First-principles data

formula	space group	system	functional	computed band gap [eV]
tetragonal Pt5SnPb	P4/mmm	-	vdW-DF-cx	0.00
hexagonal NaAg3Al	P6/mmm	-	PW91	0.00
cubic ZnGa2S4	Fd-3m	-	hybrid DFT (HSE06)	2.29
Rb4ZrSe4	P-43m	+1% biaxial strain in the (110) plane	HSE06@PBE	3.56